Relaxed structures from a DFT study of interstitial Si at the Si core of the 90° Shockley partial in SiC (F-43m)

They can include metastable forms and reference structures, such as a clean host or a free molecule. Learned potentials proposed many of the starting structures, and made any amorphous part.

The defect in the dipole's cell (C288Si289, charge -2, net moment 0.1 μB), relaxed in r2SCAN:
577
Lattice="15.0888 -15.1411 0.0158 16.9147 15.1411 -0.0209 0 0 12.3218" pbc="T T T"
C 12.052 -10.43 0.015
Si 13.832 -9.784 0.011
Si 19.132 -9.722 0.008
C 8.447 -7.899 0.026
C 13.823 -7.893 0.015
C 19.127 -7.852 0.013
Si 10.25 -7.269 0.021
Si 15.604 -7.252 0.012
Si 20.899 -7.245 0.018
C 10.287 -5.37 0.025
C 15.646 -5.365 0.013
C 20.925 -5.372 0.017
Si 22.697 -4.783 0.03
Si 6.627 -4.71 0.033
Si 12.098 -4.736 0.02
Si 17.43 -4.726 0.011
C 22.754 -2.898 0.029
C 27.846 -2.924 0.009
C 6.606 -2.83 0.048
C 12.208 -2.844 0.02
C 17.542 -2.841 0.005
Si 14.04 -2.207 0.012
C 14.296 -0.321 0.01
Si 16.094 0.321 -0.001
Si 10.921 0.433 0.005
C 27.261 2.148 0.006
C 16.275 2.211 0.004
C 11.014 2.293 0.003
Si 18.077 2.844 0
Si 29.036 2.82 -0.008
Si 12.789 2.87 0.008
C 12.85 4.743 0.013
C 18.153 4.736 0.005
C 23.548 4.678 0.033
C 7.569 4.77 0
Si 25.351 5.322 0.01
Si 9.334 5.369 0.006
Si 14.619 5.364 0.008
Si 19.95 5.358 0.009
C 9.335 7.232 0.01
C 14.633 7.246 0.011
C 19.972 7.257 0.006
Si 11.1 7.841 0.028
Si 16.401 7.884 0.003
Si 21.763 7.891 0.011
C 16.368 9.772 -0.003
C 21.748 9.79 0.002
Si 12.828 10.347 0.009
Si 18.137 10.413 -0.009
Si 8.525 -2.416 0.08
Si 23.539 2.755 0.068
C 11.081 9.707 0.053
Si 24.523 -2.326 0.174
Si 8.811 -0.283 0.258
C 25.056 -0.503 0.608
C 26.589 -0.501 1.315
C 5.21 -0.254 1.435
C 13.043 -12.944 1.544
Si 14.802 -12.298 1.543
C 14.731 -10.41 1.55
C 20.012 -10.339 1.541
Si 16.496 -9.765 1.549
C 20.15 -2.861 1.545
C 3.839 -2.811 1.545
Si 16.701 -2.202 1.544
Si 5.636 -2.134 1.532
C 22.173 -0.379 1.493
C 16.953 -0.317 1.524
Si 3.422 0.343 1.482
Si 18.766 0.315 1.5
Si 30.168 0.305 1.504
C 3.232 2.24 1.511
C 13.628 2.21 1.548
C 18.962 2.204 1.531
Si 15.415 2.842 1.544
Si 20.792 2.807 1.536
Si 4.948 2.939 1.507
C 15.49 4.732 1.548
C 20.846 4.711 1.547
C 26.242 4.653 1.544
Si 6.689 5.403 1.536
Si 17.273 5.366 1.545
C 17.293 7.259 1.545
Si 19.076 7.894 1.543
C 19.049 9.789 1.536
Si 15.467 10.39 1.537
Si 20.835 10.436 1.533
C 15.375 12.276 1.521
Si 17.117 12.929 1.513
C 16.88 14.819 1.502
Si 11.131 -9.821 1.559
C 11.136 -7.914 1.565
C 16.486 -7.88 1.552
C 21.771 -7.877 1.554
Si 7.553 -7.253 1.573
Si 12.931 -7.267 1.559
Si 23.542 -7.294 1.56
Si 18.254 -7.238 1.553
C 12.976 -5.371 1.563
C 18.29 -5.36 1.552
C 23.541 -5.444 1.566
C 7.572 -5.339 1.573
Si 9.413 -4.768 1.604
Si 25.291 -4.842 1.631
Si 14.776 -4.734 1.555
Si 20.063 -4.743 1.554
C 9.507 -2.916 1.641
C 14.891 -2.845 1.554
Si 21.923 -2.268 1.558
Si 26.966 -2.335 1.556
Si 11.345 -2.207 1.564
C 11.67 -0.311 1.561
Si 13.47 0.317 1.555
C 8.393 2.364 1.611
Si 26.263 2.72 1.554
Si 10.167 2.893 1.566
C 10.207 4.763 1.556
Si 22.653 5.326 1.573
Si 11.976 5.36 1.556
C 11.985 7.23 1.565
C 22.67 7.245 1.556
Si 13.746 7.863 1.553
C 13.716 9.742 1.552
C 25.264 -2.998 1.718
C 24.38 2.104 1.659
Si 23.918 0.231 1.87
Si 8.142 0.569 2.151
Si 5.994 0.522 2.947
C 2.628 -0.3 3.047
C 29.271 -0.344 3.002
Si 21.34 0.273 3.022
Si 27.397 0.257 2.961
C 15.704 -12.927 3.079
Si 17.452 -12.28 3.076
C 12.048 -10.438 3.094
C 17.385 -10.396 3.086
Si 13.829 -9.789 3.09
Si 19.137 -9.742 3.089
C 8.449 -7.909 3.112
C 13.824 -7.898 3.095
C 19.123 -7.873 3.092
Si 10.254 -7.279 3.122
Si 15.604 -7.254 3.092
Si 20.888 -7.262 3.094
C 10.294 -5.388 3.144
C 15.648 -5.368 3.093
C 20.901 -5.406 3.093
Si 22.667 -4.841 3.099
Si 12.098 -4.735 3.111
Si 17.43 -4.726 3.09
Si 6.673 -4.644 3.098
C 22.677 -3.016 3.094
C 27.85 -2.909 3.103
C 12.201 -2.835 3.116
C 17.54 -2.842 3.085
C 6.673 -2.667 3.092
Si 2.886 -2.192 3.07
Si 14.043 -2.201 3.1
Si 19.325 -2.215 3.082
Si 8.643 -2.148 3.142
C 14.316 -0.316 3.088
C 19.551 -0.329 3.059
Si 0.821 0.323 3.052
Si 10.916 0.333 3.135
Si 16.114 0.322 3.074
C 11.016 2.229 3.101
C 16.286 2.212 3.079
C 21.657 2.159 3.099
C 27.236 2.153 3.065
C 5.794 2.377 3.059
Si 12.79 2.847 3.095
Si 18.086 2.843 3.075
Si 29.025 2.809 3.059
Si 7.542 3.001 3.115
C 12.846 4.731 3.096
C 18.16 4.738 3.082
C 23.545 4.676 3.134
C 7.56 4.841 3.104
Si 25.352 5.314 3.095
Si 9.335 5.403 3.09
Si 14.618 5.359 3.09
Si 19.958 5.361 3.086
C 14.632 7.243 3.091
C 9.336 7.257 3.092
C 19.981 7.268 3.083
Si 11.106 7.844 3.11
Si 16.4 7.882 3.084
Si 21.778 7.907 3.089
C 11.092 9.697 3.135
C 16.367 9.771 3.078
C 21.775 9.832 3.079
Si 12.829 10.353 3.097
Si 18.135 10.41 3.072
C 18.037 12.299 3.057
Si 14.468 12.911 3.052
Si 23.527 2.755 3.189
Si 24.357 -2.349 3.271
C 9.176 -0.319 3.352
C 23.846 -0.515 3.732
C 22.308 -0.498 4.406
C 26.729 -0.387 4.545
C 5.307 -0.245 4.54
C 13.03 -12.949 4.617
Si 14.798 -12.303 4.617
C 14.728 -10.415 4.627
C 20.017 -10.345 4.637
Si 11.152 -9.804 4.642
Si 16.493 -9.769 4.624
C 16.484 -7.884 4.63
C 21.767 -7.853 4.644
Si 12.94 -7.265 4.639
Si 23.543 -7.277 4.649
Si 7.552 -7.24 4.647
Si 18.25 -7.239 4.629
C 12.988 -5.372 4.643
C 18.286 -5.364 4.63
C 7.563 -5.309 4.648
Si 20.057 -4.754 4.631
Si 14.783 -4.733 4.636
C 20.137 -2.883 4.625
C 3.835 -2.809 4.615
C 14.902 -2.845 4.634
Si 21.906 -2.323 4.615
Si 26.961 -2.277 4.633
Si 16.705 -2.2 4.627
Si 5.623 -2.136 4.603
C 16.945 -0.314 4.619
Si 13.505 0.321 4.646
Si 18.744 0.32 4.604
Si 30.147 0.302 4.558
Si 3.473 0.35 4.577
C 3.246 2.239 4.603
C 13.653 2.217 4.631
C 18.95 2.21 4.62
C 8.433 2.342 4.645
Si 15.431 2.846 4.623
Si 20.774 2.823 4.624
Si 26.333 2.798 4.64
Si 4.964 2.924 4.614
Si 10.203 2.936 4.633
C 15.499 4.737 4.627
C 20.841 4.724 4.631
C 26.278 4.697 4.629
C 10.215 4.793 4.625
Si 6.681 5.435 4.632
Si 11.988 5.375 4.637
Si 17.279 5.368 4.624
C 11.99 7.24 4.647
C 17.296 7.261 4.624
C 22.669 7.258 4.637
Si 13.752 7.866 4.633
Si 19.078 7.893 4.623
C 13.721 9.741 4.631
C 19.05 9.79 4.614
Si 15.469 10.395 4.617
Si 20.833 10.435 4.615
C 15.375 12.284 4.598
Si 17.117 12.931 4.592
C 16.879 14.821 4.558
C 11.153 -7.912 4.651
C 23.543 -5.423 4.652
Si 25.301 -4.828 4.689
Si 9.392 -4.7 4.674
C 25.279 -2.976 4.744
C 9.438 -2.778 4.719
Si 11.357 -2.168 4.675
C 11.742 -0.302 4.673
C 24.551 2.137 4.745
Si 22.648 5.341 4.653
Si 8.806 0.528 4.926
Si 24.985 0.256 4.955
C 2.628 -0.301 6.114
C 19.641 -0.331 6.105
C 29.352 -0.347 6.112
Si 0.811 0.322 6.122
Si 21.513 0.264 6.052
Si 27.562 0.256 6.077
Si 6.05 0.387 6.126
C 21.689 2.162 6.141
C 5.858 2.283 6.141
C 18.041 12.303 6.138
Si 14.474 12.903 6.14
C 15.696 -12.927 6.153
Si 17.441 -12.277 6.152
C 12.055 -10.436 6.177
C 17.382 -10.389 6.162
Si 13.833 -9.787 6.171
Si 19.13 -9.719 6.161
C 8.448 -7.891 6.19
C 13.828 -7.896 6.176
C 19.126 -7.849 6.168
Si 10.253 -7.264 6.186
Si 15.607 -7.253 6.172
Si 20.895 -7.23 6.177
C 10.292 -5.36 6.192
C 15.652 -5.366 6.174
C 20.923 -5.362 6.177
Si 22.698 -4.778 6.191
Si 6.613 -4.694 6.182
Si 12.107 -4.733 6.183
Si 17.433 -4.725 6.171
C 22.754 -2.895 6.19
C 27.848 -2.921 6.169
C 6.534 -2.8 6.172
C 12.224 -2.847 6.184
C 17.547 -2.839 6.167
Si 2.89 -2.189 6.158
Si 8.342 -2.169 6.195
Si 14.054 -2.203 6.175
Si 19.339 -2.212 6.158
C 7.785 -0.304 6.203
C 14.335 -0.32 6.174
Si 16.114 0.323 6.161
Si 10.895 0.518 6.177
C 27.261 2.147 6.166
C 16.288 2.214 6.165
C 11.082 2.369 6.171
Si 18.084 2.847 6.161
Si 23.539 2.757 6.229
Si 29.038 2.817 6.152
Si 12.834 2.899 6.171
Si 7.567 2.97 6.159
C 18.158 4.739 6.166
C 23.549 4.682 6.195
C 7.565 4.821 6.162
C 12.872 4.768 6.174
Si 25.352 5.325 6.172
Si 9.339 5.399 6.169
Si 14.634 5.378 6.17
Si 19.953 5.36 6.17
C 9.337 7.252 6.171
C 14.641 7.257 6.172
C 19.972 7.259 6.167
Si 11.104 7.853 6.189
Si 16.407 7.889 6.165
Si 21.763 7.893 6.173
C 11.083 9.716 6.214
C 16.371 9.777 6.158
C 21.74 9.796 6.162
Si 12.831 10.352 6.17
Si 18.138 10.414 6.154
Si 24.523 -2.324 6.335
C 25.056 -0.502 6.769
C 26.589 -0.499 7.475
Si 8.744 0.531 7.523
C 16.875 14.819 7.637
C 13.042 -12.946 7.7
Si 14.801 -12.298 7.698
C 14.731 -10.411 7.707
C 20.008 -10.33 7.685
Si 11.133 -9.822 7.717
Si 16.495 -9.763 7.704
C 11.141 -7.916 7.72
C 16.487 -7.88 7.71
C 21.765 -7.855 7.713
Si 12.936 -7.268 7.718
Si 23.541 -7.284 7.724
Si 7.551 -7.232 7.731
Si 18.254 -7.235 7.711
C 12.984 -5.373 7.721
C 18.291 -5.357 7.713
C 23.541 -5.438 7.728
C 7.561 -5.3 7.723
Si 9.387 -4.683 7.707
Si 14.782 -4.734 7.715
Si 20.063 -4.74 7.718
C 20.151 -2.859 7.709
C 3.827 -2.807 7.714
C 9.432 -2.76 7.681
C 14.9 -2.846 7.715
Si 21.924 -2.266 7.721
Si 26.967 -2.334 7.716
Si 11.345 -2.166 7.693
Si 16.707 -2.201 7.706
Si 5.608 -2.124 7.723
C 22.173 -0.377 7.655
C 11.715 -0.298 7.691
C 16.962 -0.316 7.69
C 5.232 -0.242 7.658
Si 13.492 0.323 7.697
Si 18.771 0.316 7.664
Si 30.165 0.304 7.652
Si 3.429 0.352 7.667
C 3.23 2.245 7.67
C 13.651 2.217 7.709
C 18.965 2.206 7.695
C 8.431 2.359 7.683
Si 26.263 2.721 7.714
Si 15.429 2.846 7.707
Si 20.794 2.81 7.699
Si 4.943 2.946 7.656
Si 10.203 2.939 7.706
C 15.498 4.737 7.709
C 20.849 4.715 7.709
C 26.243 4.655 7.704
C 10.215 4.797 7.715
Si 22.655 5.333 7.734
Si 6.677 5.435 7.689
Si 11.988 5.377 7.715
Si 17.278 5.369 7.707
C 11.99 7.242 7.725
C 17.295 7.262 7.706
C 22.672 7.256 7.717
Si 13.751 7.87 7.714
Si 19.077 7.896 7.706
C 13.718 9.747 7.713
C 19.048 9.791 7.699
Si 15.47 10.393 7.7
Si 20.831 10.44 7.703
C 15.377 12.278 7.682
Si 17.119 12.93 7.677
Si 25.292 -4.838 7.793
C 24.38 2.105 7.82
C 25.265 -2.995 7.88
Si 23.919 0.232 8.032
C 9.157 -0.299 9.116
Si 27.397 0.258 9.12
C 15.69 -12.925 9.233
Si 17.434 -12.268 9.231
C 17.379 -10.387 9.241
Si 13.83 -9.789 9.25
Si 19.132 -9.736 9.242
C 10.284 -5.354 9.246
C 17.541 -2.843 9.249
C 6.674 -2.647 9.244
Si 14.038 -2.2 9.249
Si 19.326 -2.215 9.246
C 2.551 -0.297 9.178
C 14.313 -0.315 9.246
C 19.552 -0.328 9.225
C 29.271 -0.343 9.157
Si 0.783 0.323 9.195
Si 10.904 0.343 9.239
Si 16.113 0.322 9.237
Si 21.341 0.273 9.186
Si 5.91 0.569 9.204
C 11.017 2.234 9.237
C 16.287 2.213 9.245
C 27.237 2.154 9.225
C 5.763 2.429 9.203
Si 12.79 2.849 9.246
Si 18.086 2.844 9.239
Si 29.025 2.809 9.218
Si 7.529 3.009 9.201
C 18.161 4.739 9.245
C 7.558 4.848 9.224
Si 9.334 5.405 9.25
Si 14.618 5.359 9.249
Si 19.959 5.364 9.249
C 19.983 7.271 9.245
Si 16.401 7.883 9.246
C 16.367 9.77 9.24
C 21.774 9.839 9.243
Si 18.135 10.412 9.239
C 18.036 12.298 9.224
Si 14.467 12.911 9.213
C 12.049 -10.437 9.253
C 8.448 -7.897 9.265
C 13.825 -7.897 9.256
C 19.122 -7.868 9.25
Si 10.25 -7.26 9.255
Si 15.606 -7.254 9.252
Si 20.888 -7.26 9.259
C 15.65 -5.368 9.255
C 20.901 -5.405 9.259
Si 22.667 -4.841 9.263
Si 12.097 -4.725 9.254
Si 17.431 -4.726 9.253
Si 6.663 -4.62 9.266
C 22.677 -3.015 9.256
C 27.85 -2.908 9.264
C 12.191 -2.827 9.252
Si 2.889 -2.183 9.256
Si 8.613 -2.119 9.261
C 21.658 2.16 9.262
Si 23.529 2.758 9.35
C 12.846 4.732 9.253
C 23.546 4.68 9.294
Si 25.352 5.321 9.252
C 14.632 7.243 9.252
C 9.336 7.259 9.255
Si 11.106 7.845 9.271
Si 21.778 7.915 9.253
C 11.092 9.698 9.296
Si 12.829 10.353 9.259
Si 24.358 -2.348 9.433
C 23.848 -0.515 9.894
Si 7.985 0.596 10.166
C 22.309 -0.499 10.569
C 26.733 -0.387 10.707
C 5.032 -0.197 10.659
Si 30.138 0.302 10.719
Si 3.326 0.369 10.722
C 8.395 2.349 10.705
C 16.859 14.822 10.717
C 13.025 -12.947 10.778
Si 14.792 -12.302 10.778
C 14.727 -10.413 10.789
C 20.005 -10.328 10.793
Si 11.15 -9.796 10.796
Si 16.493 -9.767 10.787
C 11.147 -7.897 10.797
C 16.484 -7.883 10.793
C 21.771 -7.87 10.804
Si 12.937 -7.26 10.795
Si 23.543 -7.284 10.813
Si 7.55 -7.239 10.806
Si 18.251 -7.242 10.792
C 12.979 -5.366 10.795
C 18.286 -5.366 10.794
C 23.543 -5.428 10.815
C 7.564 -5.314 10.802
Si 20.058 -4.756 10.795
Si 9.398 -4.724 10.793
Si 14.778 -4.732 10.794
C 20.138 -2.885 10.789
C 3.875 -2.788 10.791
C 9.47 -2.838 10.793
C 14.891 -2.844 10.791
Si 21.906 -2.324 10.778
Si 26.961 -2.278 10.794
Si 11.337 -2.188 10.81
Si 16.699 -2.201 10.788
Si 5.743 -2.001 10.815
C 11.683 -0.302 10.793
C 16.937 -0.315 10.784
Si 13.477 0.32 10.787
Si 18.74 0.32 10.768
C 13.633 2.212 10.79
C 18.948 2.209 10.783
C 3.202 2.261 10.758
Si 15.419 2.843 10.785
Si 20.773 2.823 10.787
Si 26.334 2.8 10.799
Si 10.159 2.891 10.761
Si 4.927 2.952 10.763
C 15.492 4.733 10.789
C 20.84 4.723 10.793
C 26.278 4.7 10.787
C 10.205 4.762 10.782
Si 22.647 5.341 10.814
Si 6.685 5.41 10.786
Si 11.975 5.36 10.795
Si 17.275 5.367 10.786
C 11.985 7.229 10.807
C 17.295 7.26 10.785
C 22.669 7.257 10.797
Si 13.747 7.859 10.793
Si 19.08 7.898 10.785
C 13.718 9.735 10.792
C 19.056 9.794 10.777
Si 15.466 10.391 10.778
Si 20.846 10.461 10.782
C 15.37 12.28 10.76
Si 17.112 12.93 10.754
Si 25.3 -4.83 10.852
C 25.279 -2.978 10.905
C 24.553 2.137 10.905
Si 24.987 0.256 11.117
C 7.386 -0.294 11.532
Si 21.512 0.263 12.213
Si 27.563 0.256 12.241
Si 5.894 0.45 12.155
C 15.685 -12.926 12.319
Si 17.429 -12.27 12.318
C 17.38 -10.384 12.329
Si 2.894 -2.186 12.305
Si 19.336 -2.213 12.319
C 2.56 -0.299 12.286
C 19.639 -0.332 12.266
C 29.355 -0.347 12.28
Si 0.779 0.321 12.294
C 21.689 2.16 12.302
C 5.805 2.321 12.29
Si 7.559 2.891 12.311
C 18.038 12.3 12.298
Si 14.472 12.901 12.301
